Formula	Symmetry	Functional	Remark	Enthalpy of mixing ΔH$_{mix}$ from the Cm end members In$_3$GaAs$_3$Sb and In$_3$GaN$_3$Sb [meV per atom]
monoclinic In$_3$GaAs$_2$NSb	Cm	rVV10	doubtful: it includes the strain energy of another functional's geometry	109.6